DFT results

Calculations on SnGeBi2Te5 (space group R3m) (+0.8% uniaxial strain along [1-100]) with rev-vdW-DF2 yield a computed minimum direct band gap of 0.370 eV. Calculations on gallium orthoniobate (GaNbO4) (space group Pnc2) with DFT-r2SCAN yield a computed Eg of 3.6 eV.